Calculations on CuFeScO4 (P2/m) with r2SCAN+U yield a theoretical direct gap Eg^dir of 1.76 eV.

With HSE, we obtain for ruthenium tetraboride (RuB4) (P4_2/nmc) a theoretical direct gap Eg^dir of 2.51 eV and a theoretical band gap with SOC of 2.38 eV.